Computed values

Calculations on the etch step (*Si)2(*SiH)SiH + H2(g) → (*Si)2SiH2 + *SiH2 (H2 breaking the Si-Si dimer bond) on (2×1)-reconstructed Si(100) carrying one H on every dimer atom (cell area 1.18 nm²) with ωB97M-V//r2SCAN+rVV10 with a CCSD(T) cluster correction (remark: not checked against measurements) yield an adsorption energy before reaction (negative if bound) of -0.05 eV and an energy of the product relative to the separated reactants of -0.28 eV.

Calculations on the etch step (*NH)2(*O)SiF + H(g) → (*NH)(*O)SiHF + *NH• (H• breaking the Si-N back bond, from the Si side; NH in place of two of the site's O neighbours) on α-cristobalite SiO2(101) with 4.9 single silanols per nm² (1.63 nm² cell) with r2SCAN+rVV10 (remark: not checked against measurements) yield an adsorption energy before reaction (negative if bound) of -0.09 eV.

With RPBE//r2SCAN+rVV10, we obtain for the etch step (*Ge)2(*SiH)GeH + HCl(g) → (*Ge)2GeHCl + *SiH2 (HCl breaking the Ge-Si dimer bond) on Si0.5Ge0.5(100)-(2×1) with its dimer atoms each bearing one H (cell area 1.22 nm²) (remark: not checked against measurements; one random arrangement of the alloy) an adsorption energy before reaction (negative if bound) of 0.09 eV and an energy of the product relative to the separated reactants of -0.27 eV.